Calculations on InGe (space group Fm-3m) with r²SCAN yield a volumetric mass density of 6.71 g cm⁻³, a signed distance to the hull of all other phases (positive above) of 211 meV per atom, a cohesion energy of 2.93 eV atom⁻¹ and a density of states at the Fermi energy of 0.48 per eV per atom.
Calculations on ScFeIr<sub>2</sub> (space group Fm-3m, cubic) with r²SCAN yield a volumetric mass density of 13.40 g cm⁻³, a cohesion energy of 6.30 eV atom⁻¹ and a density of states at the Fermi energy of 0.231 per eV per atom.
With r²SCAN, we obtain for Mo<sub>5</sub>N<sub>4</sub> (space group P2<sub>1</sub>/c, monoclinic) (spin-restricted) a volumetric mass density of 9.20 g cm⁻³, a cohesion energy of 5.73 eV atom⁻¹ and a density of states at the Fermi energy of 0.325 per eV per atom.
With r²SCAN+U, we obtain for Fe2GaIrO6 (space group Ibca) a volumetric mass density of 7.44 g cm⁻³.
Calculations on NiCr<sub>3</sub>O<sub>6</sub> (space group R-3, rhombohedral) with r²SCAN+U yield a volumetric mass density of 5.34 g cm⁻³ and a signed distance to the hull of all other phases (positive above) of 30 meV per atom.
With r²SCAN+rVV10, we obtain for Be<sub>4</sub>As<sub>2</sub>S (space group P-4m2, tetragonal) a volumetric mass density of 3.54 g cm⁻³, a signed distance to the hull of all other phases (positive above) of 35 meV per atom and a cohesion energy of 3.99 eV atom⁻¹.
With r²SCAN+rVV10, we obtain for LaCu<sub>3</sub>Sb<sub>2</sub> (space group P-3m1, trigonal) a volumetric mass density of 7.93 g cm⁻³, a signed distance to the hull of all other phases (positive above) of 123 meV per atom, a cohesion energy of 4.14 eV atom⁻¹ and a density of states at the Fermi energy of 0.09 per eV per atom.
Calculations on ScAlP<sub>2</sub> (space group Pmn2<sub>1</sub>, orthorhombic) with r²SCAN+rVV10 yield a volumetric mass density of 2.74 g cm⁻³, a signed distance to the hull of all other phases (positive above) of 208 meV per atom, a cohesion energy of 4.77 eV atom⁻¹ and a density of states at the Fermi energy of 0.01 per eV per atom.